Sr2SnHfO6 in P4/mmm by PBE -> density 6.704 g/cm³, mean distance to the nearest neighbour 2.226 Å, lattice constant a 4.139 Å, lattice constant c 8.217 Å, mean distance from the Sn site to its 6 nearest neighbours 2.060 Å
PbTiN2 (lead titanium nitride) in R-3m by PBE -> density 8.886 g/cm³, mean distance to the nearest neighbour 2.265 Å, lattice constant a 3.194 Å, lattice constant c 17.97 Å, mean distance from the Pb site to its 6 nearest neighbours 2.666 Å